formula & space group & functional & heat of formation [eV atom⁻¹] & measured \\
\hline
C40 NbSi$_{2}$ & - & BEEF-vdW & -0.54 & formation enthalpy -138.1 kJ/mol (hexagonal, 298 K) \\
NaBa$_{2}$Cu$_{3}$S$_{5}$ & C2/m, No. 12 & HSEsol & -1.22 & - \\
La$_{3}$Si$_{2}$ & P4/mbm, No. 127 & rev-vdW-DF2 & -0.65 & - \\
rock-salt SrO & - & rVV10 & -2.98 & formation enthalpy -141.1 kcal/mol (NaCl type) \\
Tl$_{3}$CuNb$_{2}$Se$_{12}$ & P2$_{1}$/c, No. 14 & LAK & -0.55 & - \\
Tl$_{2}$Te & C2/c, No. 15 & MS2 & -0.24 & formation enthalpy -80.3 kJ/mol, or -0.277 eV/atom (298 K) \\
La$_{3}$LuSe$_{6}$ & Pnnm, No. 58 & BEEF-vdW & -2.01 & - \\
beta-PbO2 & P42/mnm & revPBE+D3 & -0.79 & formation enthalpy -274.47 kJ/mol (298 K) \\
Li2WO4 & R-3 & r2SCANh & -2.40 & formation enthalpy -1603.7 kJ/mol (hexagonal, 298 K) \\
γ'-MoC & P63/mmc & r²SCAN & 0.07 & MoC (phase not stated): formation enthalpy -2 kcal/mol (298 K) \\
rhombohedral B$_{4}$C & R-3m, No. 166 & r²SCAN & -0.05 & formation enthalpy -72 kJ/mol \\
YB$_{6}$ & Pm-3m, No. 221 & RPBE & -0.40 & - \\